* zinc blende Al0.67Sc0.33N with Y on 16.7% of the cation sites, stress-free, one quasi-random Al24Sc16Y8N48 cell: HSE06 on r²SCAN+rVV10 geometries (remark: not checked against measurements) ΔEv relative to wurtzite (anion alignment) -0.06 eV, ΔEc relative to wurtzite (anion-aligned) -0.50 eV
* magnesium-substituted bulk GaN in the graphite-like hexagonal phase (sheets held planar, 6.25% of cations substituted, compensated by removing 2.08% of the nitrogen), fully relaxed Ga₄₅Mg₃N₄₇ supercell, one special quasi-random structure: HSE06 on r²SCAN+rVV10 geometries (remark: not checked against measurements) ΔEv relative to wurtzite (anion alignment) 0.51 eV, ΔEc relative to wurtzite (anion-aligned) 0.24 eV
* B-doped zinc-blende AlN (16.7% of cations replaced), fully relaxed Al₄₀B₈N₄₈ supercell, one special quasi-random structure: HSE06 on r²SCAN+rVV10 geometries (remark: not checked against measurements) ΔEv relative to wurtzite (anion alignment) -0.83 eV, ΔEc relative to wurtzite (anion-aligned) -1.37 eV
* rocksalt-structured GaN with substitutional Gd at a cation fraction of 8.33%, fully relaxed Ga₄₄Gd₄N₄₈ supercell, one special quasi-random structure: HSE06 on r²SCAN+rVV10 geometries (remark: not checked against measurements; 4f levels left out) ΔEv relative to wurtzite (anion alignment) 0.39 eV, ΔEc relative to wurtzite (anion-aligned) -0.99 eV
* rocksalt-structured AlN with substitutional Cr at a cation fraction of 16.7%, fully relaxed Al₄₀Cr₈N₄₈ supercell, one special quasi-random structure: HSE06 on r²SCAN+rVV10 geometries (remark: not checked against measurements; an electronic state is unsure) ΔEv relative to wurtzite (anion alignment) -1.04 eV, ΔEc relative to wurtzite (anion-aligned) 0.84 eV
* zinc-blende-type GaN alloyed with Ca and Ti at cation fractions of 25% and 25%, respectively, fully relaxed Ga₂₄Ca₁₂Ti₁₂N₄₈ supercell, one special quasi-random structure: HSE06 on r²SCAN+rVV10 geometries (remark: not checked against measurements) ΔEv relative to wurtzite (anion alignment) 0.24 eV, ΔEc relative to wurtzite (anion-aligned) -0.36 eV
* rock salt GaN with compensating vacancies on 2.08% of the cation sites and compensating vacancies on 2.08% of the N sites, Ga₄₇N₄₇ periodic cell, no epitaxial constraint, relaxed lattice: HSE06 on r²SCAN+rVV10 geometries (remark: not checked against measurements) ΔEv relative to wurtzite (anion alignment) -0.60 eV, ΔEc relative to wurtzite (anion-aligned) -0.43 eV
* rocksalt-structured AlN with substitutional B at a cation fraction of 8.33%, fully relaxed Al₄₄B₄N₄₈ supercell, one special quasi-random structure: HSE06 on r²SCAN+rVV10 geometries (remark: not checked against measurements) ΔEv relative to wurtzite (anion alignment) 0.80 eV, ΔEc relative to wurtzite (anion-aligned) -0.17 eV